Computed values

Task: estimate the DFT-r2SCAN result for a neutral vacancy on the francium sublattice (V_Fr) in PtFr₂H₄ (I4/mmm, tetragonal) (28-site supercell).
Answer: total magnetization of the cell 1 μ_B and largest local magnetic moment (spin contribution) 0.105 μ_B

Task: estimate the r2SCAN+SOC result for Ta4NbC5 (I4/m) (remark: doubtful: it includes the strain energy of another functional's geometry).
Answer: E_f -0.7 eV atom⁻¹